Measurements on unstrained CdS (P63mc) find a band gap of 2.5 eV (298 K). We ran PBE0 on wurtzite CdS (P63mc) (-0.8% uniaxial strain along [11-20]) and found that its calculated Eg (direct) is 2.708 eV.
When CO4Si (I4_1md) (uniaxial [110] strain of -1.2%) is calculated with HSE06@PBE, the calculated Eg (direct) is 7.129 eV.